{"formula": "orthorhombic BiSbTe3", "sg": "Pmn2_1, no. 31", "case": "2D form, 1 layer", "xc": "rVV10", "effective mass of electrons [mₑ]": 0.12}
{"formula": "monoclinic BaSr3Cu2As2O2", "sg": "Pm, no. 6", "xc": "DFT (PBEsol)", "effective mass of electrons [mₑ]": 0.83}
{"formula": "Pb4MgSe5", "sg": "I4", "xc": "DFT (PBEsol)", "effective mass of electrons [mₑ]": 0.18}
{"formula": "ε-molybdenum trioxide", "xc": "rev-vdW-DF2", "remark": "doubtful", "effective mass of electrons [mₑ]": 1.00}
{"formula": "triclinic C3NH5Br", "sg": "P-1, no. 2", "xc": "rVV10", "remark": "doubtful", "effective mass of electrons [mₑ]": 2.40}
{"formula": "hexagonal MgCuP", "sg": "P6_3mc, no. 186", "xc": "HSE06 hybrid DFT", "remark": "doubtful", "effective mass of electrons [mₑ]": 0.37}
{"formula": "tetragonal Al2SiS", "sg": "I-42d, no. 122", "xc": "MS2", "effective mass of electrons [mₑ]": 0.35}
{"formula": "rhombohedral CaMgSn2O6", "sg": "R3, no. 146", "xc": "vdW-DF-C09", "effective mass of electrons [mₑ]": 0.30}
{"formula": "rhombohedral AuAlS2", "sg": "R-3m, no. 166", "xc": "TASK", "effective mass of electrons [mₑ]": 0.37}
{"formula": "monoclinic barium molybdate", "sg": "P2_1/m, no. 11", "xc": "HLE16", "remark": "doubtful", "effective mass of electrons [mₑ]": 8.46}
{"formula": "monoclinic InGa3TeSe3", "sg": "Cm, no. 8", "case": "2D form, 1 layer", "xc": "DFT-LDA", "effective mass of electrons [mₑ]": 0.14}
{"formula": "monoclinic Na7LiO8", "sg": "C2/m, no. 12", "xc": "DFT (PBEsol)", "effective mass of electrons [mₑ]": 0.81}
{"formula": "monoclinic SnTaNbO6", "sg": "Cm, no. 8", "xc": "r2SCAN meta-GGA", "effective mass of electrons [mₑ]": 1.05}
{"formula": "monoclinic SrYAuSe3", "sg": "P2_1/m, no. 11", "xc": "optB88-vdW", "effective mass of electrons [mₑ]": 0.22}
{"formula": "monoclinic SbTeSe", "sg": "C2/m, no. 12", "xc": "HSE06 hybrid DFT", "effective mass of electrons [mₑ]": 0.23}
{"formula": "orthorhombic LuScS2Br2", "sg": "Pmm2, no. 25", "xc": "optB88-vdW", "effective mass of electrons [mₑ]": 1.61}
{"formula": "monoclinic Ca2ZnNAs", "sg": "P2_1/m, no. 11", "xc": "DFT (PBEsol)", "effective mass of electrons [mₑ]": 0.68}
{"formula": "monoclinic Sn3Si2CGe4", "sg": "C2, no. 5", "xc": "r2SCAN meta-GGA", "remark": "doubtful", "effective mass of electrons [mₑ]": 0.24}
{"formula": "monoclinic YSc4AlN6", "sg": "C2/m, no. 12", "xc": "r²SCAN+D3(BJ)", "remark": "doubtful", "effective mass of electrons [mₑ]": 0.28}
{"formula": "trigonal CsInVCl6", "sg": "P312, no. 149", "xc": "r2SCAN meta-GGA", "remark": "not the ground state", "effective mass of electrons [mₑ]": 0.98}
{"formula": "SrCaSe3S", "sg": "Aem2", "xc": "r2SCAN meta-GGA", "effective mass of electrons [mₑ]": 0.42}
{"formula": "rhombohedral ZnAlSbTe", "sg": "R3m, no. 160", "xc": "DFT-LDA", "effective mass of electrons [mₑ]": 0.09}
{"formula": "monoclinic Sr6IrRhC6P4N2", "sg": "Pm, no. 6", "xc": "rev-vdW-DF2", "remark": "doubtful: the gap is so narrow that the bands may be inverted", "effective mass of electrons [mₑ]": 1.73}
{"formula": "rhombohedral tungsten trioxide", "sg": "R-3c, no. 167", "xc": "r2SCAN meta-GGA", "remark": "doubtful", "effective mass of electrons [mₑ]": 0.29, "measured": "WO3 (P21/c): electron mass 0.9 m_e (298 K, approximate value)"}